CdPo [F-43m], (110) surface, 7.1 Å film by N12-SX -> calculated Eg 1.54 eV
tetragonal MoCu4 [I4/mmm, No. 139], (110) slab, 7.2-Å-thick slab by HISS -> calculated Eg 0.00 eV
orthorhombic Ba3Ge4 [Immm, No. 71], (100) slab, 10.6-Å-thick slab by hybrid DFT (HSE06) -> calculated Eg 0.00 eV
SrPd2Al [R-3m] by hybrid DFT (HSE06) -> calculated Eg 0.00 eV
cubic Ti3Mo5 [Im-3m, No. 229] by DFT (PBEsol) -> calculated Eg 0.00 eV
Na2LiCoH6, thin (110)-oriented layer, thickness ≈ 7 Å by hybrid DFT (HSE06) -> calculated Eg 3.91 eV
GaAl2As3 [P3m1], (11-20) surface, 4.0 Å film by PBEsol+D3 -> calculated Eg 1.87 eV
tetragonal Y3Cu2Au [P4/mmm, No. 123] by WC -> calculated Eg 0.00 eV
ScSeS [C2/m], (001) surface, 15.1 Å film by DFT (r2SCAN) -> calculated Eg 1.04 eV
cubic calcium hexafluorotitanate [Fm-3m, No. 225] by HSE12s -> calculated Eg 7.67 eV
monoclinic ordered Bi4Te1.5Se0.5S [Pm, No. 6] by HSE06+D3(BJ) -> calculated Eg 0.00 eV
trigonal ordered In0.75Al0.25As [P3m1, No. 156], (11-20) slab, 10.5-Å-thick slab by DFT (r2SCAN) -> calculated Eg 1.35 eV